DFT results

| Crystal | Space group | Case | Method | Remark | Calculated electronic band gap [eV] |
|---|---|---|---|---|---|
| rhombohedral Al2PtEu | R3m, rhombohedral | - | HSE12s | - | 0.00 |
| tetragonal BiFeCu | P4/nmm, tetragonal | uniaxially strained by +1.6% along [001] | hybrid DFT (HSE06) | - | 0.00 |
| tetragonal BiLaS | P4/nmm, tetragonal | -0.8% (001) biaxial strain | hybrid DFT (HSE06) | - | 0.00 |
| Ba2MgWO6 | I4/mmm | - | hybrid DFT (HSE06) | - | 4.28 |
| L10-ordered FePt | - | - | DFT-LDA | not the ground state | 0.00 |
| rhombohedral CuRhMg2O6 | R3, rhombohedral | uniaxially strained by +3% along [11-20] | DFT (r2SCAN) | - | 0.00 |
| rhombohedral CdLaPTe | R-3m, rhombohedral | - | r²SCANh | - | 1.11 |
| orthorhombic Ag2Cs4PAs | Amm2, orthorhombic | under biaxial strain of +1.6% in the (100) plane, other dimensions fixed | hybrid DFT (HSE06) | - | 1.65 |
| monoclinic MnAgK2Br6 | C2/m, monoclinic | spin polarization neglected | LAK | - | 0.00 |
| cubic Sn2Cu | Fm-3m, cubic | at the lattice parameters of IrSn2 | v2-sregTM | - | 0.00 |
| orthorhombic MnB4 | Immm, orthorhombic | shear strain of +4.5% between the [001] and [100] directions | r²SCAN+SOC | - | 0.00 |
| orthorhombic TiBr2I2 | Cmmm, orthorhombic | - | r²SCAN+D3(BJ) | - | 0.46 |